Crystal & Space group & System & Method & Remark & Result \\
\hline
monoclinic HfO$_2$ & P2$_1$/c, #14 & $\mathrm{La_{Hf}}$-$\mathrm{Zr_{Hf}}$ pair, charge +1, spin 1, about C1 symmetry, nucleus: O with 1 Zr at 2.05 Å, 1 Hf at 2.22 Å, 1 O at 2.29 Å and 1 La at 2.34 Å, with the most spin & PBEsol on HSE06 geometries & - & isotropic ¹⁷O hyperfine constant A$_{iso}$ -18.4 MHz; electron–nuclear dipolar coupling constant T for ¹⁷O (A∥ = A$_{iso}$ + 2T) -29.6 MHz; eQV_zz/h at the ¹⁷O nucleus -6.19 MHz; net unpaired spin inside the atomic Voronoi polyhedron 0.391 electrons \\
alpha-Al$_2$O$_3$ & R-3c, #167 & $\mathrm{La_{Al}}$-$\mathrm{Cu_{i}}$ pair, charge +3, spin 1, about C1 symmetry, nucleus: O with 1 Cu at 1.92 Å and 4 Al at 1.93 to 2.14 Å, 1.92 Å from the atom with the most spin & DD-PBE0 on HSE06 geometries & - & isotropic ¹⁷O hyperfine constant A$_{iso}$ -19.8 MHz; electron–nuclear dipolar coupling constant T for ¹⁷O (A∥ = A$_{iso}$ + 2T) -14.2 MHz; net unpaired spin inside the atomic Voronoi polyhedron 0.147 electrons \\
monoclinic ZrO$_2$ & P2$_1$/c, #14 & $\mathrm{N_{O}}$-$\mathrm{Ti_{Zr}}$ pair, charge 0, spin 1/2, on the O site with 3 Zr at a mean 2.09 Å, about C1 symmetry, nucleus: O with 1 Ti at 1.86 Å and 2 Zr at 2.15 to 2.22 Å, 2.66 Å from the atom with the most spin & PBEsol on HSE06 geometries & this charge is never the stable one & isotropic ¹⁷O hyperfine constant A$_{iso}$ -9.77 MHz; electron–nuclear dipolar coupling constant T for ¹⁷O (A∥ = A$_{iso}$ + 2T) -11.7 MHz; eQV_zz/h at the ¹⁷O nucleus -1.16 MHz; net unpaired spin inside the atomic Voronoi polyhedron 0.076 electrons \\